Simulation summary

When a 2D form of chromium phosphorus tetrasulfide (C2/m) (2 layers) is calculated with rev-vdW-DF2, the mean distance to the closest neighbouring atom is 2.115 Å, the distance between the outermost atomic planes is 9.774 Å and the average interlayer spacing is 6.111 Å.

We ran DFT (LDA) on titanium(II) oxide (10-10) (P-62m) (15.6 Å film) and found that its mean distance to the closest neighbouring atom is 1.986 Å, its extent of the slab's atomic coordinates along the surface normal is 13.84 Å and its minimum atomic pair distance r_min is 1.942 Å.

We ran PBE+D3(BJ) on a sheet of In6TeSSe4 (Cm) (2 layers) and found that its mean distance to the closest neighbouring atom is 2.642 Å, its distance between the outermost atomic planes is 14.04 Å and its average interlayer spacing is 8.411 Å.

When FeCo2Pd (110) (P4mm) (7.5 Å film) is calculated with DFT-PBE, the mean distance to the closest neighbouring atom is 2.438 Å, the extent of the slab's atomic coordinates along the surface normal is 5.899 Å and the minimum atomic pair distance r_min is 2.336 Å.

We ran DFT-r2SCAN on barium diselenide (010) (C2/c) (4.8 Å film) and found that its mean distance to the closest neighbouring atom is 2.651 Å, its extent of the slab's atomic coordinates along the surface normal is 3.245 Å and its minimum atomic pair distance r_min is 2.378 Å.

When a 2D form of PbSiCSn (Pmm2) (1 layer) is calculated with rev-vdW-DF2, the mean distance to the closest neighbouring atom is 2.207 Å, the distance between the outermost atomic planes is 4.788 Å, the a-axis length is 3.117 Å and the b-axis lattice constant is 3.424 Å.

We ran DFT-PBE on the (001) surface of Nb5Sb4 (I4/m) (7.1 Å film) and found that its mean distance to the closest neighbouring atom is 2.772 Å, its extent of the slab's atomic coordinates along the surface normal is 5.887 Å and its minimum atomic pair distance r_min is 2.750 Å.

We ran DFT-PBEsol on the (11-20) surface of InGaAl2P4 (R3m) (5.9 Å film) and found that its mean distance to the closest neighbouring atom is 2.363 Å, its extent of the slab's atomic coordinates along the surface normal is 4.659 Å and its minimum atomic pair distance r_min is 2.314 Å.